[a calculation of masses (PBEsol's bands fitted to HSE06's, with spin-orbit coupling)] rubidium dichloroiodate [R-3m], carriers: both: minimum vertical separation between the two lowest conduction bands near the CBM (HSE06) = 3.00 eV, ⟨mh*⟩ (HSE06) = 2.01 m₀, minimum effective mass of holes over all directions at the HSE06 level = 1.02 m₀, HSE06-calculated hole mass mh along the highest-mass direction = 3.91 m₀, HSE06 hole DOS mass = 2.98 m₀, assured DOS mass md* for holes from HSE06 = 2.53 m₀
[r2SCAN+D4] zinc hexathiohypodiphosphate [C2/m]: atomic volume = 19.9 Å3/atom
[DFT-r2SCAN] Pd5HgP [P4/mmm]: D_calc = 11.57 g/cm^3, energy relative to competing phases = -32 meV atom⁻¹, cohesive energy per atom = 3.89 eV per atom, DOS at the Fermi level = 0.35 per eV per atom
[DFT-r2SCAN] TiRh2Be [Fm-3m]: E_f = -0.87 eV per atom
[DFT-r2SCAN] 12R-Cs2NaAlF6: E_f = -3.44 eV per atom
[DFT-PBEsol] CsCl-type CaHg, wavelength: 633, thickness: 10: CIELAB b* = 3, C* (CIE L*C*h) = 4, solar-weighted absorptance of a planar surface = 27 %, daylight transmittance at a film thickness of 10 nm = 44 %, spectral width of the hyperbolic region = 0.00 eV, difference in %R between polarizations (λ = 633 nm) = 0 points
[r2SCAN+rVV10] Sr2AgBiSe4 [Cmmm] (remark: without LO-TO splitting): ω_max(Γ) = 184 cm^-1
[DFT-HSE06] Ra3Ho4O9 [R32] (remark: 4f levels left out): computed VBM–CBM gap = 4.37 eV
[isotropic Eliashberg theory in PBEsol] In3Bi2 [P-3m1]: isotropic Eliashberg Tc = 1.9 K
[DFT-r2SCAN] copper diselenide [R-3m]: E_f = -0.11 eV per atom [observed: CuSe2 (phase not stated): formation enthalpy -10.3 kcal/mol (298 K)]
[DFT-r2SCAN] MgNiGe2 [Pbam]: D_calc = 6.11 g/cm^3, energy relative to competing phases = 130 meV atom⁻¹, cohesive energy per atom = 3.67 eV per atom, DOS at the Fermi level = 0.32 per eV per atom
[HSE06 with spin-orbit coupling] K3Cu3P2 [R-3m]: difference between the minimum direct gap and the fundamental gap (HSE06+SOC) = 0.01 eV